DFT results

We ran optB88-vdW//r²SCAN+rVV10 on the reaction O-[C4H12NSi]* + HfCl4 → O-HfCl3* + [C4H12NSi]Cl at a full inhibitor layer of bis(dimethylamino)dimethylsilane (bound by SiMe2(NMe2)2 + H* → SiC4H12N* + C2H7N; 2.1 per nm²), less one molecule per cell, on non-crystalline SiO₂ with 4.1 surface OH groups per square nanometer (cell footprint 1.45 nm²) (remark: not checked against measurements; one patch of a glass that a learned potential made; the reference layer relaxed to a lower form; the slab has a lower form) and found that its transition-state energy relative to the separated reactants is 0.54 eV, its transition-state energy relative to the adsorbed state is 1.61 eV, its reaction energy to the adsorbed products, relative to the separated reactants is -0.35 eV and its ΔE_r for non-interacting reactants going to non-interacting products is 0.09 eV.